Computed values

| formula | system | method | remark | reverse-rate isotope ratio, H over D, at T = 125 °C | reverse-rate isotope ratio, H over D, at T = 400 °C |
|---|---|---|---|---|---|
| threefold-coordinated Ge atom bonded to three Si atoms near the interface of strain-relaxed Si$_{0.75}$Ge$_{0.25}$(001) with SiO$_{2}$ | 0.5 Å into the Si0.75Ge0.25 from interface 2, total charge 0, reaction: Ge• + H2O → Ge-OH + H | r2SCAN + harmonic transition-state theory | one path at one site in one model; the released atom ends up bonded, not free; an end point may not be fully relaxed; the products have a lower arrangement; only H's modes are counted; no tunnelling; not checked against measurements | 2.0 | 1.7 |
| a regular Ga-O bond near the interface of Al2SiO5 on GaN(0001) | 0.1 Å into the amorphous Al2SiO5 from interface 1, the Ga face, (0001), of GaN against Al2SiO5, total charge 0, reaction: Ga-O + H2 → Ga-H + H-O | r2SCAN + harmonic transition-state theory | one path at one site in one model; the products have a lower arrangement; only H's modes are counted, with one too many at the saddle; no tunnelling; not checked against measurements | 1.3 | 1.1 |
| dangling bond of Si3≡Si• type near the Si(001)/Si$_{2}$N$_{2}$O interface | 1.0 Å into the Si from interface 2, total charge 0, reaction: Si• + H2O → Si-OH + H | r2SCAN + harmonic transition-state theory | one path at one site in one model; the bonds that change differ from those named; the released atom ends up bonded, not free; only H's modes are counted; no tunnelling; not checked against measurements | 2.6 | 1.9 |
| a Si dangling bond (backed by two Si and one O) near the interface of Al2O3 on Si(001) | 0.6 Å into the Si from interface 2, the lower (001) face of Si against Al2O3, total charge 0, reaction: Si• + NH3 → Si-NH2 + H | r2SCAN + harmonic transition-state theory | one path at one site in one model; the bonds that change differ from those named; the released atom ends up bonded, not free; only H's modes are counted; no tunnelling; not checked against measurements | 2.0 | 1.6 |